Calculated properties

| compound | case | method | remark | result |
|---|---|---|---|---|
| amorphous mixed oxide of indium, gallium and zinc in the atomic proportions 10:1:1 | O atom (bonded to 3 In and 1 Zn; to 3 In without the defect; 2.09 Å from the defect) at an O vacancy holding two H (charge 0; as two H on metals; the missing O was bonded to 3 In and 1 Zn; nearest metals In at 2.1 Å, In at 2.2 Å, Zn at 2.3 Å, In at 3.1 Å and In at 3.2 Å) | HSE06 on r²SCAN geometries | such values missed their lab check; a learned potential made the glass | quadrupole coupling C_Q of ¹⁷O 2.29 MHz |
| underdense amorphous InGaZnO$_{4}$ of density 4.75 g/cm³ | O atom (bonded to 2 Ga and 1 Zn; 3.76 Å from the defect) at interstitial H (charge -1; as H on metal; nearest metals In at 1.7 Å, Zn at 3.2 Å, Ga at 3.4 Å, Ga at 3.7 Å and Zn at 3.8 Å) | HSE06 on r²SCAN geometries | such values missed their lab check; a learned potential made the glass; usually not the lowest form at this charge | quadrupole coupling C_Q of ¹⁷O -4.50 MHz |
| an isolated pair of neutral Y and Pb atoms | lowest electronic state found | scalar-relativistic r²SCAN | - | highest occupied orbital energy (0.8 Å apart) -3.95 eV; highest occupied orbital energy (0.9 Å apart) -3.84 eV; highest occupied orbital energy (1 Å apart) -3.94 eV; highest occupied orbital energy (1.1 Å apart) -3.99 eV; highest occupied orbital energy (1.2 Å apart) -3.90 eV; highest occupied orbital energy (1.3 Å apart) -3.66 eV |
| amorphous SiO$_{2}$ with 4.1×10¹⁴ OH/cm² | reaction OH* + EtSH → SEt* + H2O (surface group's replacement), 1.45 nm² cell | transition-state theory on RPBE//r²SCAN+rVV10 | not checked against measurements; one patch of a glass that a learned potential made | log10 of the rate of crossing the barrier in s⁻¹ (from the gas at 1 Torr, per free site, 100 °C) -24.3; log10 of the rate of crossing the barrier in s⁻¹ (from the gas at 1 Torr, per free site, 200 °C) -19.1; log10 of the rate of crossing the barrier in s⁻¹ (from the gas at 1 Torr, per free site, 300 °C) -15.7; log10 of the rate of crossing the barrier in s⁻¹ (from the gas at 1 Torr, per free site, 400 °C) -13.3 |
| gas-phase dissociative electron attachment e⁻ + Ta(vinyl)F4 → Ta(vinyl)F3⁻ + F | - | ωB97M-V//ωB97X-D3(BJ) | not checked against measurements | thermochemical threshold energy at 0 K 4.78 eV |
| In⁺ production in the gas phase through e⁻ + InBr → In⁺ + Br + 2e⁻ | - | PBE0-D3(BJ)//ωB97X-D3(BJ) | not checked against measurements | thermochemical threshold energy at 0 K 9.68 eV |
| isolated neutral Ge–Bi atom pair | lowest electronic state found | scalar-relativistic r²SCAN | - | highest occupied orbital energy (1.4 Å apart) -4.36 eV; highest occupied orbital energy (1.5 Å apart) -4.75 eV; highest occupied orbital energy (1.6 Å apart) -5.11 eV; highest occupied orbital energy (1.8 Å apart) -5.71 eV; highest occupied orbital energy (2 Å apart) -6.01 eV; highest occupied orbital energy (2.2 Å apart) -5.67 eV |
| wurtzite GaN co-doped with Ca (8.33% of cation sites) and Ti (8.33% of cation sites) | (0001) film at +2% biaxial strain, one quasi-random Ga40Ca4Ti4N48 cell | PBEsol | the same calculation in r2SCAN+rVV10 missed its lab check | optical permittivity perpendicular to c 6.46; optical permittivity along c 6.65 |